Simulation summary

SnCd3SeTe3 in R3m was studied in HSE06 hybrid DFT, where its calculated smallest direct gap equals 1.802 eV.

trigonal W2S2SeTe in P3m1, #156 (-2% biaxial strain in the (0001) plane) was studied in GW (G0W0@LDA), where its calculated smallest direct gap equals 1.843 eV.

Within vdW-DF-cx, trigonal NaAgBaFeV2O8 in P3m1, #156 (remark: doubtful: a missing or small moment may come from starting with too little spin, or none) is found to have a calculated smallest direct gap of 0.858 eV.

trigonal InGa3P2As2 in P3m1, #156 was studied in B1WC, where its calculated smallest direct gap equals 1.396 eV.